crystal & symmetry & functional & remark & ΔH$_{mix}$ relative to AgBr (Fm$\bar{3}$m) and CsBr (Fm$\bar{3}$m) [meV atom⁻¹] \\
\hline
cubic Ag3 Br4 Cs1 & Pm$\bar{3}$m & r2SCAN+D3(BJ) & doubtful: it includes the strain energy of another functional's geometry & 272.6 \\